DFT results

| formula | symmetry | case | method | volume [Å^3/atom] |
|---|---|---|---|---|
| Ti2NbVN4 | Pmmm | -1% biaxial strain in the (001) plane | DFT (PBEsol) | 9.3 |